At the PBE level, AgPt [Pmmn] (SL with (m, n) = (2, 2)) shows an average distance from Pt to its 12 nearest neighbors of 2.851 angstrom.